SiO2 (silicon dioxide) (space group No. 136), on the lattice of GeO2
functional: GGA-PBE
average distance from each atom to its closest neighbor: 1.871 Å
average of the 6 shortest interatomic distances from the Si site: 1.910 Å

ScRuFe2O6 (space group R3)
functional: GGA-PBEsol
E_f: -1.84 eV/atom

HfZrSi3 (space group No. 9)
functional: PET-OMat-S (machine-learned potential)
E_f: -0.57 eV/atom

PbSrHf2O6 (space group No. 38)
functional: LDA
calculated bandgap: 3.58 eV